{"formula": "alpha-quartz silica", "sg": "P3₂21, no. 154", "case": "substitutional Cd on the Si site (Cd_{Si}), charge +2, spin 2, about C2 symmetry, nucleus: Si with 4 O at 1.60 to 1.63 Å, 3.59 Å from the atom with the most spin, mean of 2 alike", "xc": "PBEsol on HSE06 geometries", "remark": "a lower, rearranged state exists; the ground state is unsure; the isotropic part lacks core polarization", "²⁹Si isotropic hyperfine coupling constant [MHz]": 1.28, "silicon-29 dipolar hyperfine coupling constant (A∥ − A_iso)/2 [MHz]": -0.12}
{"formula": "the reaction CH2CH2NCH2* → CH2CHNCH2* + H* on Al-terminated Ni2Al3(10-11)", "xc": "rev-vdW-DF2", "remark": "this method missed its lab check", "E_a from the adsorbed reactant [eV]": 0.37}
{"formula": "Al₃As₄In", "sg": "P4̄3m, no. 215", "case": "substitutional N on the As site (N_{As}), alloy with ordered site occupancies", "xc": "DFT-r2SCAN", "nearest-neighbour distance d_NN of N (neighbour: Al), charge -2 [Å]": 1.86, "N dopant offset from the lattice site at q = -2 [Å]": 0.57}
{"formula": "elementary step CH₃OH* → CH₃* + OH* over Ru(101̄5) at a PhEt precoverage of 1.8 per nm²", "case": "1.69 nm² cell, PhEt: ethylbenzene", "xc": "RPBE//rev-vdW-DF2", "remark": "only an estimate, as no saddle converged; the reactant is unbound in this method, so this means little", "E_a from the adsorbed reactant [eV]": 1.38}
{"formula": "AlI₃_ad on the NiAl(110) facet terminated by both Al and Ni and already bearing CH₂CHCH₂ at a surface density of 3.2 nm⁻²", "case": "lateral cell area: 0.94 nm²", "xc": "rev-vdW-DF2", "remark": "the layer rearranges into a higher form than its reference, and a lower one may exist", "shortest Al-Ni distance (adsorbate Al, surface Ni) [Å]": 2.36, "shortest I-Ni distance (adsorbate I, surface Ni) [Å]": 2.80, "longest Al-I bond length in the adsorbate [Å]": 2.79}
{"formula": "AlCl₃ adsorbed on Al-terminated θ-CuAl₂(001) precovered with 2.2 dmap per nm²", "case": "1.83 nm² cell, dmap: 1-dimethylamino-2-propoxide", "xc": "rev-vdW-DF2", "remark": "this method missed its lab check on clean surfaces; the surface itself rearranges; the layer rearranges into a higher form than its reference, and a lower one may exist; the clean surface's cell may differ in width", "adsorption energy difference from the bare surface (positive if weaker) [eV]": -0.17}
{"formula": "short-circuited bottom SrRuO₃(001) (SrO-terminated) / tetragonal P4mm BaTiO₃(001) / top Al(001) capacitor", "case": "thickness 17 cation planes, TiO₂ ending, SrRuO₃ (cubic perovskite) and Al (fcc) strained to fit the film, abrupt monodomain, downward polarization reached by spontaneous reversal of an initially upward one", "xc": "PBEsol with a finer k-mesh on r²SCAN+rVV10 geometries", "remark": "the same calculation in HSE06 missed its lab check; an electrode reconstructed; carriers spilled into the film in r2SCAN+rVV10, so barriers and fields reflect a pinned band edge, not the interface", "electron Schottky barrier height with polarization pointing away from the interface [eV]": -0.26, "electron barrier height for polarization directed toward the interface [eV]": 0.11, "Φ_p (P pointing away from the interface) [eV]": 2.10, "hole SBH at the interface on the head side of the polarization vector [eV]": 1.72}
{"formula": "transition state of the gas-phase protolysis Rh(C2H4)2Cp + CH3SH → Rh(C2H4)2(CH3S) + CpH", "case": "singlet reaction channel", "xc": "ωB97X-D3(BJ)", "forming H–C bond length [Å]": 1.35, "Mayer bond index for the forming H-C bond": 0.47}
{"formula": "amorphous Ga2O3", "case": "Ga atom (neighbours O at 1.89, 1.90, 1.91, 1.92 and 1.99 Å; nearest metal Ga at 2.76 Å; 4.85 Å from the defect) at an O vacancy holding one H (charge 0; as H on metal; the missing O was bonded to 3 Ga; nearest metals Ga at 2.0 Å, Ga at 2.1 Å, Ga at 2.1 Å, Ga at 3.0 Å and Ga at 3.2 Å)", "xc": "HSE06 on r²SCAN geometries", "remark": "a learned potential made the glass; this form is never the stable one in HSE06", "s-projected atomic spin population (PAW sphere) [electrons]": 0.002, "atomic p spin population (PAW sphere) [electrons]": 0.004, "on-site d spin population (PAW sphere) [electrons]": 0.005}
{"formula": "bare Mo(110)", "case": "band of the bend of CH bonded to two C and two Mo (the 7th highest in wavenumber of 7 such; 3 modes per cell) at the reacting site before the step C5H5* + H* → CpH (earlier: CpH dissociates at a bond to H), 1.1 nm² cell", "xc": "DFT-PBEsol", "remark": "such values missed their lab check in r2SCAN+rVV10", "mean harmonic wavenumber weighted by IR intensity [cm-1]": 745}
{"formula": "gas-phase ligand-exchange reaction TaH₂Cl₃ + SiH₄ → TaH₃Cl₂ + SiH₃Cl", "xc": "ωB97X-D3(BJ)", "298 K reaction entropy at 1 bar [J/(mol K)]": 21.8, "zero-point vibrational energy contribution to the heat of reaction [kJ/mol]": -0.9}
{"formula": "amorphous In-Ga oxide (In:Ga = 2:1)", "case": "O atom (bonded to 2 In and 1 Ga; 3.02 Å from the defect) at interstitial H (charge +1; as a hydroxyl; nearest metals Ga at 2.6 Å, In at 2.7 Å, In at 2.8 Å, In at 2.8 Å and Ga at 3.1 Å)", "xc": "DFT-r2SCAN", "remark": "such values missed their lab check; a learned potential made the glass", "¹⁷O quadrupolar coupling constant C_Q [MHz]": 3.09, "electric-field-gradient (EFG) asymmetry η": 0.35}
{"formula": "(001) rs-MgO/rs-ZnO SL", "case": "period: 2 + 2 cation planes, stress: zero, space group: P4/nmm", "xc": "DD-PBE0 on r²SCAN+rVV10 geometries", "remark": "not checked against measurements", "computed band gap E_g [eV]": 4.6}
{"formula": "substitutional Sb on the Si site near the Si(001) surface covered with Si₄O₅N₂", "case": "1.2 Å from interface 2 in a-Si₄O₅N₂, coordinated by 1 N and 3 O", "xc": "DFT-HSE06", "remark": "one site in one model; this method missed its lab check", "Fermi-contact term A_iso for Sb-121, atom of highest spin density, q = 0 [MHz]": 3130.0}
{"formula": "silicon carbodiimide nitride", "sg": "Aea2, no. 41", "case": "substitutional Ir on the C site (Ir_{C})", "xc": "r²SCAN with HSE06 band edges", "remark": "such peaks were too low in GaN", "emission peak energy for radiative electron capture in charge state 0 [eV]": 2.39}
{"formula": "HF₂⁻-induced Si–Si cleavage of SiF₃-SiH₂F in water (cluster model for Si)", "case": "3 additional explicit water molecules, 1 M etchant, associative mechanism", "xc": "ωB97M-V/C-PCM//B3LYP-D4", "remark": "this method missed its lab check", "G_rel of the 3rd intermediate (adduct, T = 25 °C, zero at isolated reactants) [kJ/mol]": -14.1, "Gibbs energy of the fourth transition state relative to the separated reactants (Si-Si breaks and H transfer, 25 °C) [kJ/mol]": 35.3, "free energy of the product complex with respect to the isolated reactants at 25 °C [kJ/mol]": -177.9}
{"formula": "4H-SiC", "sg": "P63mc", "case": "B on C's site next to Ga on Si's site, 4H polytype, charge -1, spin 1/2, on the hexagonal site of Si and the quasi-cubic site of C, about Cs symmetry, nucleus: Ga with 3 C at 1.98 Å and 1 B at 2.12 Å, part of the defect, 2.12 Å from the atom with the most spin", "xc": "DD-PBE0 on HSE06 geometries", "C_Q(⁶⁹Ga) [MHz]": 35.7, "integrated spin magnetization in the atom's Voronoi volume [electrons]": 0.144}
{"formula": "ZnF₂(110) with a single ZnF₂ unit added", "case": "ligand transfer F* + Al(CH3)3 → CH3* + AlF(CH3)2, which hands CH3 to the added Zn atom (originally bonded to 5 F), A = 1.65 nm² per surface cell", "xc": "RPBE//r²SCAN+rVV10", "remark": "not checked against measurements", "adsorption energy of the unreacted molecule (negative = exothermic) [eV]": -1.23}
{"formula": "molybdenum mononitride", "sg": "Pnma, no. 62", "case": "substitutional In on the Mo site (In_{Mo}), chemical-potential range limited by precipitation of the pure elements or by vacancies forming spontaneously, without other compounds as competing phases", "xc": "optB86b-vdW on r²SCAN geometries", "remark": "not checked against measurements; the perfect host can distort, which makes this less sure", "dissolution energy of In from bulk In (Mo-rich) [eV]": 3.43, "dissolution energy of In from bulk In (N-rich) [eV]": 2.35}
{"formula": "gas-phase reaction Mn(OAc)2 → Mn(OAc) + OAc", "xc": "PBE0-D3(BJ)", "remark": "not checked against measurements", "entropy of reaction, ΔS_rxn (T = 298 K, P = 1 bar) [J/(mol K)]": 171}
{"formula": "amorphous gallium zinc oxide with an atomic Ga:Zn ratio of 5:1", "case": "Ga atom (bonded to 5 O at 1.84 to 2.06 Å), defect-free, melt-quenched sample 5", "xc": "r²SCAN with semicore states", "remark": "such values missed their lab check; a learned potential made the glass", "⁷¹Ga QCC (C_Q) [MHz]": 10.2}
{"formula": "monoclinic zirconia", "sg": "P2₁/c, no. 14", "case": "substitutional Ir on the Zr site (Ir_{Zr}), charge -2, spin 1/2, about C1 symmetry, nucleus: O with 1 Ir at 1.99 Å and 3 Zr at 2.12 to 2.28 Å, 1.99 Å from the atom with the most spin", "xc": "r²SCAN on HSE06 geometries", "remark": "this charge is never the stable one", "¹⁷O nuclear quadrupole coupling e²Qq/h [MHz]": -2.50, "integrated spin magnetization in the atom's Voronoi volume [electrons]": 0.067}
{"formula": "gallium phosphide", "case": "substitutional Sn on the P site (Sn_{P}), charge 0, spin 1/2, about C1 symmetry, nucleus: P with 4 Ga at 2.36 to 2.38 Å, 3.82 Å from the atom with the most spin", "xc": "r²SCAN on HSE06 geometries", "remark": "the isotropic part lacks core polarization", "A_iso(³¹P) [MHz]": 59.0, "³¹P anisotropic hyperfine coupling constant b (A∥ = a + 2b) [MHz]": 20.8}
{"formula": "Fe(110) surface with an adatom", "case": "A = 1.44 nm² per surface cell", "xc": "r²SCAN+rVV10", "WF [eV]": 4.70}
{"formula": "RuTi", "sg": "Pm3̄m, no. 221", "case": "Pd diffusing by the vacancy mechanism, on the Ti sublattice, in a pair with one Ti vacancy", "xc": "DFT-r2SCAN", "Bader charge on Pd at the saddle point [e]": -0.56, "μ(Pd) at the transition state [μ_B]": 0, "defect relaxation volume in the saddle-point configuration [Å^3]": -0.7, "d_min(Pd-Ru) at the TS [Å]": 2.71, "d_min(Pd-Ti) at the TS [Å]": 2.92}
{"formula": "wurtzite AlN", "sg": "P63mc", "case": "Y on Al's site next to Zn on Al's site, charge 0, spin 1/2, about Cs symmetry, nucleus: N with 3 Al at 1.85 to 1.87 Å and 1 Zn at 1.97 Å, 3.08 Å from the atom with the most spin, mean of 2 alike", "xc": "DFT-HSE06", "¹⁴N Fermi contact hyperfine constant [MHz]": 3.48, "axial part b of the ¹⁴N hyperfine interaction (A∥ = a_iso + 2b) [MHz]": 3.72, "C_Q(¹⁴N) [MHz]": 0.91, "EFG asymmetry (V_xx − V_yy)/V_zz": 0.37, "integrated spin magnetization in the atom's Voronoi volume [electrons]": 0.069, "s-projected spin magnetization within the atom's PAW sphere [electrons]": 0.002}
{"formula": "Ca-Hf co-doped wurtzite Al₀.₇₅Sc₀.₂₅N with 4.17% Ca and 4.17% Hf on the cation sites", "case": "σ = 0, Al₃₂Sc₁₂Hf₂Ca₂N₄₈ SQS (one configuration), homogeneous P reversal, wurtzite → h-BN-like → inverted wurtzite", "xc": "r²SCAN+rVV10", "average displacement of the anions with respect to the cations [Å]": 1.053, "path-averaged Z* per anion [e]": -3.03}
{"formula": "perovskite SrZrO3 with 1 Y for Zr and 1 Ta for Zr in 8 formula units", "case": "lowest arrangement found, stress-free, space group P-1, pseudocubic axes a ≤ b ≤ c", "xc": "DFT-PBEsol", "remark": "not checked against measurements", "unit cell parameter a [Å]": 4.087, "b-axis lattice constant [Å]": 4.097, "lattice constant c [Å]": 4.103, "V/f.u. [Å^3]": 68.69, "average cation–anion–cation bond angle between linked octahedra [degrees]": 154.5, "maximum absolute deviation of the lattice angles α, β, γ from 90° [degrees]": 0.6}
{"formula": "a Si vacancy near the interface of HfO2/SiO2 on Si(001)", "case": "7.2 Å into the Si from interface 1, the upper (001) face of Si against SiO2, at a site bonded to 4 Si, Fermi level at the VBM of Si, against Si", "xc": "DFT-HSE06", "remark": "one site in one model; the defect moves or rebonds away from this site; not checked against measurements", "formation energy of the -1 charge state [eV]": 4.72}
{"formula": "reaction of adsorbed NH₃ with adsorbed I to form adsorbed NH₂ and HI on the Si-terminated (210) surface of HfSi (lattice constants b < c < a)", "xc": "harmonic transition-state theory on optB88-vdW//rev-vdW-DF2", "remark": "the same calculation in rev-vdW-DF2 missed its lab check on barriers", "base-10 logarithm of the per-site reverse rate constant in s⁻¹ at 300 °C and unit coverages": 12.5}
{"formula": "amorphous In-Ga oxide (In:Ga = 1:5)", "case": "O atom (bonded to 1 In and 2 Ga; 3.00 Å from the defect) at interstitial H (charge +1; as a hydroxyl; nearest metals Ga at 2.5 Å, Ga at 2.6 Å, In at 2.8 Å, Ga at 2.8 Å and Ga at 2.8 Å)", "xc": "LAK on r²SCAN geometries", "remark": "such values missed their lab check; a learned potential made the glass; includes a lasting rearrangement of the glass", "¹⁷O quadrupolar coupling constant C_Q [MHz]": 6.84}
{"formula": "Al₀.₂₅Ga₀.₇₅N with Si₃N₄ films on its polar faces", "case": "N atom (bonded to 2 Si at 1.68 to 1.71 Å and 1 Ga at 1.91 Å; 2.7 Å from the defect's centre; 1.1 Å into the amorphous Si3N4 from the interface at the metal face (0001) of Al0.25Ga0.75N) at an N dangling bond (backed by two Si and one Al) (charge -1; 1.1 Å into the amorphous Si3N4 from the interface at the metal face (0001) of Al0.25Ga0.75N) in a stack", "xc": "DFT-HSE06", "remark": "one small model of the interface", "IAO partial charge on N in the ground state [e]": -1.06}